Simulation summary

ScHfIr₂, (100)-oriented slab, about 9 Å thick ({110} on the underlying cubic axes) / HSE06 / density of states within about 0.2 eV of the Fermi energy 0.479 states/eV per atom
ScPtGa [Pnma], (010) surface, 6.5 Å film / r2SCAN+SOC / density of states within about 0.2 eV of the Fermi energy 0.580 states/eV per atom
tetragonal Ba₄Mg₅Y [P4/mmm], (110) slab, 5.8 Å film / PBEsol / density of states within about 0.2 eV of the Fermi energy 1.350 states/eV per atom
Y2IrNi [P21/m], (010) surface, 8.1 Å film / vdW-DF / density of states within about 0.2 eV of the Fermi energy 0.644 states/eV per atom
tetragonal TiNb₂Ru₃ [P4/mmm], (101) slab, 11.6 Å film / HISS / density of states within about 0.2 eV of the Fermi energy 0.383 states/eV per atom
NbSi [P213] / HSE12s+SOC / density of states within about 0.2 eV of the Fermi energy 0.324 states/eV per atom
rhombohedral IrRh₂Pt [R-3m], (11-20) slab, 4.1 Å film / r²SCAN / density of states within about 0.2 eV of the Fermi energy 2.147 states/eV per atom
Mg5Pd4Ni [P4/mmm], (110) surface, 8.5 Å film / HSE06 (remark: doubtful) / density of states within about 0.2 eV of the Fermi energy 0.306 states/eV per atom
tetragonal BaAuSn₃ [I4mm] / optB86b-vdW / density of states within about 0.2 eV of the Fermi energy 0.290 states/eV per atom
Ta5Mo2 [I4/mmm], (100) surface, 4.8 Å film / HSE06 (remark: doubtful) / density of states within about 0.2 eV of the Fermi energy 0.703 states/eV per atom
orthorhombic Ca₂Cu₂Ga [Immm], (100) slab, 4.2 Å film / HSE06 / density of states within about 0.2 eV of the Fermi energy 0.426 states/eV per atom
tetragonal Rh₃Pd [I4/mmm], (100) slab, 5.7 Å film / r2SCAN+rVV10 / density of states within about 0.2 eV of the Fermi energy 1.606 states/eV per atom
monoclinic Nb₄Au [C2/m] / HSEsol / density of states within about 0.2 eV of the Fermi energy 0.723 states/eV per atom
orthorhombic ScIrAl₂ [Cmcm], (001) slab, 3.5 Å film / r²SCAN / density of states within about 0.2 eV of the Fermi energy 0.664 states/eV per atom
tetragonal TiPt₃ [I4/mmm], (100) slab, 5.8 Å film / PBEsol / density of states within about 0.2 eV of the Fermi energy 1.067 states/eV per atom
tetragonal Fe₂Co [I4/mmm], (110) slab, 9.9 Å film / HSE06 (remark: doubtful: the cells may be in different spin or electronic states, so their differences needn't come from the stated change) / density of states within about 0.2 eV of the Fermi energy 0.296 states/eV per atom / spin polarisation in the vicinity of the Fermi level -12.41 % / max. atomic spin moment m_s 3.290 μB
tetragonal LaPdAgSn₂ [P4/nmm] / PBEsol / density of states within about 0.2 eV of the Fermi energy 0.424 states/eV per atom / Voigt–Reuss–Hill shear modulus 30.61 GPa / E_VRH 82.69 GPa / elastic constant C11 134.6 GPa / elastic constant C12 54.64 GPa / elastic constant C13 82.21 GPa
orthorhombic AgCuNiSn [Ama2], (010) slab, 4.5 Å film / r2SCAN+rVV10 / density of states within about 0.2 eV of the Fermi energy 0.458 states/eV per atom
TiW₂Mn, (110)-oriented slab, about 9 Å thick, with Hf for the outermost Ti / PBEsol / density of states within about 0.2 eV of the Fermi energy 0.968 states/eV per atom / spin polarisation in the vicinity of the Fermi level -3.42 % / max. atomic spin moment m_s 1.388 μB
InBi2Se4 [R-3m] / v2-sregTM / density of states within about 0.2 eV of the Fermi energy 0.635 states/eV per atom
tetragonal Hf₂TaGe₂ [P4/mbm] / optB86b-vdW / density of states within about 0.2 eV of the Fermi energy 0.396 states/eV per atom
tetragonal AuCu₂ [I4₁/amd], (001) slab, 11.5 Å film / r2SCAN+rVV10+SOC / density of states within about 0.2 eV of the Fermi energy 0.245 states/eV per atom
tetragonal La₅RuTe₄ [I4/m], (001) slab, 6.4 Å film / PBEsol / density of states within about 0.2 eV of the Fermi energy 1.063 states/eV per atom
tetragonal Sc₄SbTe₃ [I4/mmm], (100) slab, 5.8 Å film / r2SCAN+SOC (remark: doubtful) / density of states within about 0.2 eV of the Fermi energy 0.669 states/eV per atom